First-principles data

| compound | system | theory | remark | shortest Ir-I distance (center to ligand) [Å] | longest Ir-I distance (center to ligand) [Å] | smallest I-Ir-I angle [degrees] | largest I-Ir-I angle [degrees] |
|---|---|---|---|---|---|---|---|
| gaseous IrI3⁺ | quartet, cation of: iridium triiodide | ωB97X-D3(BJ) | a ground state's spin is unsure | 2.403 | 2.437 | 108 | 144 |